First-principles data

| Crystal | Space group | System | Method | Remark | Result |
|---|---|---|---|---|---|
| Pt1 S2 Te2 Ti1 | No. 10 | - | rev-vdW-DF2 | - | D(E) averaged from about 0.2 eV below to about 0.2 eV above E_F 0.381 states/eV per atom |
| Au2 Cu1 Sn4 | No. 166 | - | AM05 | - | D(E) averaged from about 0.2 eV below to about 0.2 eV above E_F 0.399 states/eV per atom |
| Al3 Co1 Ru2 | No. 123 | - | LDA (VWN) | - | D(E) averaged from about 0.2 eV below to about 0.2 eV above E_F 0.678 states/eV per atom |
| Hf2 In1 Os1 | No. 123 | - | DFT (r2SCAN) | doubtful | D(E) averaged from about 0.2 eV below to about 0.2 eV above E_F 0.632 states/eV per atom; ⟨v_F⟩ 3.178 10⁵ m/s |
| Co7 In1 | No. 225 | pressurized to 7.5 GPa | MN15-L | - | D(E) averaged from about 0.2 eV below to about 0.2 eV above E_F 1.263 states/eV per atom; electron spin polarization in an energy window around E_F -79.34 %; maximum atom-resolved spin moment 1.968 Bohr magnetons |
| Al2 Cu2 Pt1 Ru1 | No. 42 | - | vdW-DF | - | D(E) averaged from about 0.2 eV below to about 0.2 eV above E_F 0.526 states/eV per atom |
| S4 Sn3 Te2 | No. 156 | biaxial ε_∥ = -1%, (0001) plane | rev-vdW-DF2 | - | D(E) averaged from about 0.2 eV below to about 0.2 eV above E_F 0.379 states/eV per atom; strain energy 2.008 meV per atom; mean biaxial stress (tension positive) -1.065 GPa |
| Co2 Cu3 Ni2 | No. 44 | pressurized to 4 GPa | HISS | - | D(E) averaged from about 0.2 eV below to about 0.2 eV above E_F 0.285 states/eV per atom; electron spin polarization in an energy window around E_F -27.19 %; maximum atom-resolved spin moment 2.265 Bohr magnetons |